{"formula": "Bi4TeSe2", "sg": "C2/m", "xc": "DFT (LDA)", "remark": "doubtful: it includes the strain energy of another functional's geometry", "mixing energy relative to Bi4Te3 and Bi4Se3 in the R-3m structure [meV per atom]": 12.97}